First-principles data

With LAK, we obtain for rhombohedral Cr2Ni2C (R-3m) a N(E) within ~0.2 eV of E_F of 1.298 states/eV per atom.

Calculations on rhombohedral MnAl2TiO6 (R3) (-0.5% (0001) biaxial strain) with GGA-PBEsol (remark: not the ground state) yield a volume per atom of 9.4 Å^3/atom.